LAK + Landauer transport gives the Σ3 (112)[1-10] symmetric tilt grain boundary in rock-salt TiC (remark: the same calculation in r2SCAN missed its lab check on pure metals' clean boundaries) a RA product of 31.0 fΩ m², a 1 − T̄ (T̄ = mean electron transmission probability) of 91.1 % and a Landauer conductance per unit area of 0.02941 ×10¹⁵ S/m².
optB88-vdW//rev-vdW-DF2 predicts that the CF adsorbate on Rh(211) (remark: the same calculation in rev-vdW-DF2 missed its lab check) has a ΔEf (vs. CH4(g), HF(g), H2(g)) of 1.15 eV.
optB88-vdW//rev-vdW-DF2 predicts that the reaction Pt(acac)* + H* → Pt* + Hacac* on Si-terminated PtSi(011) (axes b < a < c) (Hacac: acetylacetone (enol), acac: acetylacetonate) (remark: this method puts whole depositions too far uphill) has an energy change of the surface reaction, each species adsorbed on its own of 1.02 eV.
PBE0-D3(BJ)//ωB97X-D3(BJ) predicts that the gas-phase dissociative ionization e⁻ + Mg(vinyl)Cl → Mg(vinyl)⁺ + Cl + 2 e⁻ (remark: not checked against measurements) has a 0 K thermochemical limit for the reaction of 11.52 eV.
RPBE//r²SCAN+rVV10 gives the reaction NH2* + H* → NH3(g) (recombinative desorption) at two neighbouring top atoms (Ga-NH2 and Ga-H) on In0.25Ga0.75N(0001) with H background coverage around the reaction site (θ(H) = 3/4, in-plane cell area 1.11 nm²) (remark: not checked against measurements; one random arrangement of the alloy) a reaction energy to the separated products of 1.67 eV, a ΔE(ads. products), pre-desorption reaction energy of 0.66 eV and an energy of desorption of the gaseous product of 1.01 eV.
HSE predicts that an interstitially incorporated N2 molecule in amorphous indium-zinc oxide (In:Zn molar ratio of 1:1) (mean for sites next to voids, Fermi energy at the conduction band edge, with respect to gaseous N2) (remark: a learned potential made the glass; not checked against measurements; without dispersion) has a defect formation energy E^f[X^q] for q = 0 of 1.77 eV.
ωB97M-V/SMD//B3LYP-D4 with no outer waters gives [Ta(C2O4)(OH)4]− in water (distorted octahedral, singlet, ligand bound by 2 carboxyl O; ligand, in any protonation state: oxalate) an intrinsic atomic orbital (IAO) charge of the Ta atom of 1.99 e, an intrinsic atomic orbital charge on the oxalate ligand of -1.39 e, a mean IAO fragment charge per hydroxido ligand of -0.40 e and a highest IAO charge on any H atom of 0.422 e.
r²SCAN-D4/SMD//B3LYP-D4 predicts that the aqueous-phase hydrolysis of the Y-O linkage by water in the Y(OH)2(H2O)-OY(OH)2(H2O) cluster representing Y2O3 (neat H₂O, hydrolytic route, 3 added explicit H₂O) (remark: this method missed its lab check; in ωB97M-V/SMD it lies below a neighboring minimum, so is no barrier from that side; includes the metal's uptake of water; the metal may hold too few waters; forms with a further bridge, which can be much lower, were left out) has a G(TS) − ΣG(isolated reactants) for Y–O bond cleavage at 25 °C of -18.6 kJ/mol.
scalar-relativistic Hartree-Fock gives the Kr–Pb pair (neutral atoms, isolated) (lowest-energy state found, with respect to the isolated atoms) (remark: not checked against measurements; lacks spin-orbit coupling, which matters here) an E_int at R = 3 Å of 0.280 eV and an E_int at R = 3.25 Å of 0.118 eV.
HSE06 on r²SCAN geometries predicts that an O atom (bonded to 2 In and 2 Zn; 2.75 Å from the defect) at interstitial H (charge -1; as a hydroxyl; nearest metals In at 2.6 Å, In at 2.7 Å, In at 2.7 Å, Zn at 2.8 Å and Ga at 2.9 Å) in amorphous In-Ga-Zn-O (In:Ga:Zn = 5:1:6) (remark: such values missed their lab check; a learned potential made the glass; metals trap two of the electrons, and in HSE06 such forms are almost never as stable as charge +1; includes a lasting rearrangement of the glass) has a C_Q(¹⁷O) of 2.00 MHz.
ωB97M-V//PBE0-D3(BJ) gives the gas-phase reaction Ti(NiPr2)(OMe)3 → TiH(OMe)3 + iPrN=CMe2 (remark: not checked against measurements) a single-step barrier height in enthalpy at 298 K of 167.6 kJ/mol, a single-step Gibbs free energy barrier at 298 K and 1 bar of 175 kJ/mol, a single-step Gibbs free energy barrier at 500 K and 1 bar of 177 kJ/mol and a single-step Gibbs free energy barrier at 700 K and 1 bar of 178 kJ/mol.
r²SCAN+rVV10 gives the (-111) surface of monoclinic HfO2, bare at first, then loaded with 3.1 HCl per nm² (surface area of 1.31 nm² per cell) (remark: a rebuilt layer, which a real surface needn't reach) a modification-induced vacuum level shift, measured against the potential deep inside the slab of 0.73 eV.